{"formula": "ZrMoN2", "sg": "R-3m, no. 166", "xc": "optB88-vdW", "remark": "doubtful: it includes the strain energy of another functional's geometry", "formation enthalpy [eV per atom]": -1.34}